HISS gives Ga2Sb2TeS3Se2 in P1 (cell parameters taken from Ga2Al2TeS3Se2) a theoretical band gap of 0.87 eV.

DFT-r2SCAN predicts that SnSiGe2 in R3m (biaxial ε∥ = +1.5%, (0001) plane) has a volume of 25.5 Å³/atom.

DFT-HSE06 predicts that Si7C in Amm2 (ε_biax = -3% in the (010) plane, all other strains zero) has a theoretical band gap of 0.00 eV.

RPA@r2SCAN gives CaP in P-6m2 a formation energy of -1.16 eV/atom.

DFT-r2SCAN gives AuMoTi in P4/nmm a resistivity from phonons at 300 K (in the basal plane) of 13.98 μΩ cm, a resistivity from phonons at 300 K (along c) of 19.09 μΩ cm, an electron-phonon coupling constant λ of 0.255 and an electrons' mean free path at 300 K of 10.10 nm.

DFT-HSE06 gives Mg2SrCs2S4 in C2/m (biaxial ε∥ = -0.8%, (001) plane) (remark: without LO-TO splitting) a highest zone-center phonon frequency of 393 cm-1.

vdW-DF2 predicts that Nb5Mo in P4/mmm has a volume of 18.8 Å³/atom.

DFT-PBEsol gives Al4GaN5 in Immm (uniaxial strain ∥ [010]: +3%, transverse dimensions constant) a theoretical band gap of 2.67 eV.

DFT-PBEsol gives Nb4CN3 in Fmm2 a longitudinal speed of sound in a polycrystal of 8.517 km/s, a transverse speed of sound in a polycrystal of 4.971 km/s and an elastic Debye temperature of 742.9 K.

RPA@r2SCAN gives cubic perovskite CaNbO3 in Pm-3m (remark: doubtful: it includes the strain energy of another functional's geometry) a formation energy of -2.88 eV/atom.

DFT-PBEsol gives ScPb2TaO6 in Amm2 a volume of 13.6 Å³/atom.

DFT-r2SCAN predicts that K2SrSnS4 in I-42m (-4.5% biaxial strain in the (001) plane) has a lowest optical phonon at the zone centre (negative if imaginary) of 75.45 cm⁻¹, a mean electronic relative permittivity of 4.478, a long-wavelength refractive index (mean over directions) of 2.116 and a birefringence (extraordinary less ordinary index) of 0.074.

DFT-HSE06 gives SnLi2MgTe4 in I-4 (at 1 GPa) a lattice constant a of 6.392 Å, a lattice constant c of 12.41 Å, a density of 4.369 g/cm³, a mean distance to the nearest neighbour of 2.719 Å, a shortest distance from Li to its first shell of neighbours of 2.696 Å and a longest distance from Li to its first shell of neighbours of 2.756 Å.

DFT-HSE06 gives PbCa4Te5 in I4/mmm (sheared by +1.8% between the [100] and [001] axes) a lowest optical phonon at the zone centre (negative if imaginary) of 28.83 cm⁻¹.

DFT-HSE06 predicts that AlZnBSe4 in I-4 (cell parameters taken from ZnAlBS4) has a theoretical smallest direct gap of 3.491 eV.

SG4 predicts that Zn3MgS2Se2 in C2 (remark: doubtful: it includes the strain energy of another functional's geometry) has a formation energy of -0.81 eV/atom.